DFT results

Co1 Se1 (space group R3m), point defect Bi_Se, substitution level 1/15; SOGGA; electronic density of states near the Fermi level (within about 0.4 eV): 0.880 states/eV per atom
D022 NbAl3, (1 0 0) surface, 7.6 Å thick film; PBEsol; specific surface energy: 2.21 J/m2
Ag4 Cl5 Na1 (space group I4/mmm), (1 0 0) surface, 5.8 Å thick film; r2SCAN (remark: doubtful: the cells may differ in a second way, such as a distortion that only some of them made, so their differences needn't come from the stated change); conduction band minimum below the vacuum level: 3.94 eV
alpha-MgCl2 (space group R-3m), sheet, 2 layers; rSCAN; conduction band minimum below the vacuum level: 1.87 eV